DFT results

| crystal | symmetry | case | theory | remark | result |
|---|---|---|---|---|---|
| In3NAs2 | P3m1, trigonal | ε_biax = +1% in the (10-10) plane | PBEsol | - | density of electronic states g(E) within roughly 0.2 eV on either side of the Fermi level 0.138 states/eV per atom; strain energy Es 1.522 meV/atom; average in-plane stress (tensile positive) 1.074 GPa |
| CsKPbF6 | P312, trigonal | - | HSE06+BSE | - | exciton binding energy (lowest direct state) 3.682 eV; lowest optically allowed excitonic transition energy 2.770 eV |
| Cs4TeHI | I4mm, tetragonal | - | PET-MAD-S 1.6+D3(BJ) (machine-learned potential) | - | atomic volume 46 Å³ per atom |
| NaScS2 | R3m, rhombohedral | - | RPA@r2SCAN | - | formation energy per atom -2.1 eV/atom |
| HfTiMoNi | P4mm, tetragonal | - | r2SCAN | - | formation energy per atom -0.2 eV/atom |
| ScZn3GaO6 | R3m, rhombohedral | - | r2SCAN | - | harmonic mean of the directional hole effective masses 1.152 m_0 |
| Sn2Ge3 | C2/m | - | r2SCAN+rVV10 | - | formation energy per atom 0.0 eV/atom |
| HfZr2NbN4 | Pmmm, orthorhombic | - | LDA | - | density of electronic states g(E) within roughly 0.2 eV on either side of the Fermi level 0.324 states/eV per atom |
| ScAl2CNO | R-3m, rhombohedral | - | PBEsol | without LO-TO splitting | top zone-centre optical mode 745 cm-1 |
| MgGa2Te2Se2 | C2, monoclinic | - | PBEsol | - | effective mass of electrons 0.17 m_0 |
| CaAu2In | P4/mmm, tetragonal | - | r2SCAN | - | cell parameter a 4.751 Å; unit-cell edge length c 3.821 Å; D_calc 10.57 g/cm³; mean nearest-neighbour distance 3.048 Å |
| niobium iron antimonide half-Heusler | - | ε_biax = -3% in the (001) plane | r2SCAN | - | atomic volume 17 Å³ per atom |
| TaNb3Mo4 | Pmm2 | - | PBEsol | without LO-TO splitting | top zone-centre optical mode 274 cm-1 |
| Zr2Te | P63/mmc, hexagonal | - | PBEsol | without LO-TO splitting | top zone-centre optical mode 236 cm-1 |
| MnPd8 | I4/mmm, tetragonal | - | r2SCAN+rVV10 | - | total magnetic moment per atom 0.8 μB per atom |
| TiRhCuGa | F-43m, cubic | - | HSE06 | - | atomic volume 14 Å³ per atom |